DFT (r2SCAN) predicts that RbMgBO₃ in P2₁3 has a net magnetization of 0.0 Bohr magnetons per atom. rev-vdW-DF2 gives ZrSe5 in Cmcm a net magnetization of 0.0 Bohr magnetons per atom. r²SCAN+rVV10 predicts that PdSnSe2 in Pmn21 has a net magnetization of 0.0 Bohr magnetons per atom. r²SCAN+rVV10 gives LiB₆C in Amm2 a net magnetization of 0.0 Bohr magnetons per atom. r²SCANh predicts that Ga₈Nb₇PO₃₂ in Cm has a net magnetization of 0.0 Bohr magnetons per atom. r²SCAN+rVV10 predicts that Sr₃BiP in P2₁/c has a net magnetization of 0.0 Bohr magnetons per atom. DFT (r2SCAN) gives La₂RuZn in P2₁/m a net magnetization of 0.0 Bohr magnetons per atom. DFT (r2SCAN) predicts that Mn₆Si₂B in P-62m has a net magnetization of 2.0 Bohr magnetons per atom. DFT (r2SCAN) gives Sc₄HfN₅ in Immm a net magnetization of 0.0 Bohr magnetons per atom. DFT (r2SCAN) gives BaIn₂F₈ in C2/m a net magnetization of 0.0 Bohr magnetons per atom. hybrid DFT (HSE06) gives SnO₂ in Pbcn a net magnetization of 0.0 Bohr magnetons per atom. DFT (r2SCAN) gives SmAuAs2 in Pnma (remark: 4f moments left out) a net magnetization of 0.0 Bohr magnetons per atom.